Within r2SCAN with independent particles and HSE06's gap, at long wavelengths, Al2 Ga1 Sb3 (space group Cc, no. 9) is found to have a long-wave birefringence by independent particles of 0.008 and a long-wave refractive index by independent particles of 3.29.